Within DFT (r2SCAN), Ba1 La2 Na2 O13 Ti4 in I4/mmm is found to have a shear modulus of 71 GPa and a Young's modulus of 182 GPa. Within DFT (r2SCAN), Cd3 Sn1 in Pm3̄m is found to have a bulk modulus of 53 GPa. Within DFT (r2SCAN), the (011) surface of In3AlO6 in Pna21 (remark: may be polar) is found to have a surface energy of 1.2 J/m². Within DFT (r2SCAN), Al1 O4 Pd1 in Cmmm is found to have a shear modulus of 94 GPa and a Young's modulus of 247 GPa. Li4 Mg1 N2 in R3̄m was studied in DFT (r2SCAN), where its formation energy equals -0.4 eV per atom. Within optB86b-vdW, indium(I) chloride in Cmcm is found to have a density of 4.33 g/cm³ and an energy above competing phases of -17 meV/atom. Experimentally, InCl (Cmcm) has a density of 4.18 g/cm³ (red form). Ba1 K1 Mo1 O6 Rh1 in F4̄3m was studied in DFT (r2SCAN), where its volume equals 12 Å³ per atom. Within r2SCAN+U, Cu1 Mg24 O32 V3 Zn4 in Immm is found to have a bulk modulus of 171 GPa. C1 N2 Ta1 Zr2 in I4/mmm was studied in DFT (r2SCAN), where its formation energy equals -1.5 eV per atom. Ga1 O2 Tl1 in P1̄ was studied in DFT (r2SCAN), where its volume equals 15 Å³ per atom. The (111̄) facet of Li2 O11 V4 in C2/m was studied in r2SCAN+U+rVV10 (remark: perhaps lowered by a distortion), where its surface energy equals 0.6 J/m². The (101̄0) facet of Mg1 Mo1 N2 in P6₃/mmc was studied in r2SCAN+rVV10, where its surface energy equals 3.0 J/m². Within revTPSS, B1 C2 Ta3 in Cmcm is found to have a density of 14.39 g/cm³ and a states at Fermi level of 0.22 per eV per atom. Dy3 Ni6 Si2 in Im3̄m was studied in DFT (r2SCAN), where its density equals 9.04 g/cm³, its energy above competing phases equals -13 meV/atom and its states at Fermi level equals 0.26 per eV per atom. Within DFT (r2SCAN), D022 TaPt3 in I4/mmm is found to have a mean surface energy of the equilibrium shape of 2.16 J/m², a flatness of the equilibrium shape of 1.14, an elongation of the equilibrium shape of 1, a sphericity of the equilibrium shape of 0.92 and a formation energy of a 5 nm particle of -0.484 eV per atom. Within DFT (r2SCAN), hafnium nickel tin in P4₂/mmc is found to have a magnetic moment of 0.0 μB per atom.